Ta6ON5 in I4/mmm; SevenNet-0 (machine-learned potential); V/N: 13 Å3/atom
Cr2Se2ClI in Pmm2, +1% biaxial strain in the (001) plane; rev-vdW-DF2; highest spin magnetic moment among all atomic sites: 2.997 μB; energy relative to the unstrained structure: 1.641 meV atom⁻¹; ⟨σ∥⟩ (tension positive): 1.127 GPa
tetragonal perovskite strontium zirconium trioxide, at 6 GPa; r2SCAN; effective mass of electrons: 0.69 m₀
NbS (niobium(II) sulfide) in P63/mmc, started as wurtzite; PBEsol+DMFT; largest long-lived d-shell local moment in the paramagnetic state: 0.211 μB; largest instantaneous d-electron local moment: 1.771 μB; m*/m_band: 1.176
SrZrSe3 in Pnma; MACE-MPA-0 (machine-learned potential); V/N: 27 Å3/atom
W7Co6 in R-3m, -1.2% biaxial strain in the (10-10) plane; PBEsol; V/N: 13 Å3/atom
In3Ga4AlP8 in Pm; r2SCAN; strong-absorption onset (α = 10 μm⁻¹): 2.808 eV; spectral reflectance at 589 nm: 30.32 %; refractive index at 589 nm: 3.450; k (589 nm): 0.058; refractive index at 193 nm: 1.423; k (193 nm): 2.808
Ni8Sb2P in C2/m; HSE06; density of electronic states g(E) within roughly 0.4 eV on either side of the Fermi level: 0.316 states/eV per atom
Ca2HgO3 in P-3m1; r2SCAN; calculated bandgap energy: 1.6 eV
Nb2Co4AlGa in P4/mmm, P4/mmm order with 33% unlike pairs; PET-OMat-S (machine-learned potential); V/N: 13 Å3/atom
Ba2ScAuO6 in Fm-3m; MACE-MPA-0 (machine-learned potential); formation energy per atom: -2.2 eV per atom
Sc4RhCu2Pb in R-3m, on the lattice of Sc4RhCu2Ga; PBEsol; density of electronic states g(E) within roughly 0.2 eV on either side of the Fermi level: 0.777 states/eV per atom
Hg2SnGeAs3P in P1; vdW-DF2 (remark: doubtful: it includes the strain energy of another functional's geometry); formation energy per atom: 0.2 eV per atom
Mn3P in I-4, -1.6% uniaxial strain along [001]; PBEsol; magnetization M: 0.2 μ_B/atom
Hf2SiGeO8 in I-4m2; PBEsol; calculated bandgap energy: 4.8 eV
NiB2SiO6 in R-3; TPSS (remark: doubtful: it includes the strain energy of another functional's geometry); formation energy per atom: -2.2 eV per atom
SiSb4Te7 in P-3m1; r²SCAN+rVV10; stiffness matrix element C33: 35.79 GPa; stiffness matrix element C44: 22.25 GPa; polycrystalline Poisson's ratio ν (Hill average): 0.218
Fe2WCSn in P4/mmm, -2% biaxial strain in the (001) plane; HISS; magnetization M: 0.8 μ_B/atom
TeSe in F-43m; PBEsol; density: 4.741 g/cm3; average nearest-neighbor distance: 2.864 Å; cell parameter a: 6.614 Å; d_min(Te–any atom): 2.864 Å
HfZrSnO6 in I4mm; PBEsol; effective mass of electrons: 0.30 m₀
MoSeTe in Pm; r²SCAN+D3(BJ); density of electronic states g(E) within roughly 0.4 eV on either side of the Fermi level: 0.279 states/eV per atom
FeB2 (iron diboride) in Pmmn; PBEsol+SOC; density of electronic states g(E) within roughly 0.2 eV on either side of the Fermi level: 0.294 states/eV per atom
MnPt2Ni3 in Pmmm, at 4 GPa; r2SCAN; cell parameter a: 2.691 Å; length of lattice vector b: 3.535 Å; lattice constant c: 7.972 Å; density: 13.61 g/cm3; average nearest-neighbor distance: 2.581 Å
C20H14F4O4 in P-1; CHGNet 0.3.0+D3(BJ) (machine-learned potential) (remark: doubtful: it relaxed to a cell whose proportions differ from the given one's by over 8%; without LO-TO splitting); highest phonon wavenumber at q = 0 (without LO–TO splitting): 3356 cm⁻¹